First-principles data

Formula	Space group	System	Method	Remark	Static dielectric constant	experiment
SrO	P6$_{3}$/mmc, hexagonal	initial structure: wurtzite	r2SCAN	-	9	SrO (Fm-3m): static permittivity = 13
K$_{2}$WO$_{2}$F$_{4}$	C2/m, monoclinic	-	r2SCAN	doubtful: two programs disagree under PBEsol	10	-
SrSnO$_{3}$	R$\bar{3}$c, rhombohedral	-	PBEsol	-	28	SrSnO3 (perovskite, Pnma): static permittivity = 18 (ceramic, 293 K, at 1 MHz)
Fr2NaGaF6	Fm-3m	-	PBEsol	-	9	-
KGaSe$_{2}$	C2/c, monoclinic	under biaxial strain of +0.8% in the (001) plane	PBEsol	-	9	-
CsO	Cmce, orthorhombic	[010] axis strained uniaxially by +2.25%	PBEsol	-	10	-
Rb$_{2}$YScSeS$_{3}$	Pm, monoclinic	-	PBEsol	-	14	-
CsLuO$_{2}$	P6$_{3}$/mmc, hexagonal	in the unit cell of RbLuO$_{2}$	r2SCAN	-	13	-
Be$_{3}$CdS$_{2}$Se$_{2}$	R3m, rhombohedral	-	r2SCAN	-	9	-
anti-K2NiF4-type Ca$_{4}$Bi$_{2}$O	-	under +3% shear between [100] and [001]	r2SCAN+D3(BJ)-ATM	-	26	-
ordered Cd$_{0.75}$Zn$_{0.25}$S	R3m, rhombohedral	-	r2SCAN	-	9	-
ZnCN$_{2}$	I$\bar{4}$2d, tetragonal	-	r2SCAN	-	7	-